First-principles data

We ran r2SCAN on the (100) surface of Ba2La2MgZr3O12 [P1] and found that its surface energy per unit area is 1.25 J/m².